First-principles data

Compound, Symmetry, System, Functional, Remark, Result
Cu1 O8 P2 Zn2, P-1, -, PBEsol, -, cell parameter a 4.859 Å; unit-cell edge length b 5.216 Å; unit cell dimension c 6.501 Å
In1 Ir1, C2/m, "(0 1 0) slab, 8.9 Å thin film", HSE03, doubtful: it includes the strain energy of another functional's geometry, surface formation energy 1.33 J/m²